Calculated properties

| formula | system | functional | electron affinity χ [eV] |
|---|---|---|---|
| Al₂InNAs₂ | (112̄0)-oriented slab, about 8 Å thick, orientation given in the ordered crystal's axes, with antimony in place of the outermost arsenic | PBEsol+D3(BJ)-ATM+SOC | 4.20 |
| YAgS2 | (001) film, about 12 Å thick (on the ordered crystal's own axes) | r²SCAN | 3.42 |